Simulation summary

Compound  Symmetry  Functional  Stiffness coefficient c11 [GPa]  Stiffness coefficient c12 [GPa]  Stiffness coefficient c13 [GPa]  Stiffness coefficient c22 [GPa]  Stiffness coefficient c23 [GPa]  Stiffness coefficient c33 [GPa]
monoclinic La4GeSbSe2  P2/m  r2SCAN+rVV10  108  34.2  47.0  114  49.1  99.6